* tetragonal Zr₂PtCo₃Si₄ [P-4m2]: HSE06 calculated band-gap energy 0.00 eV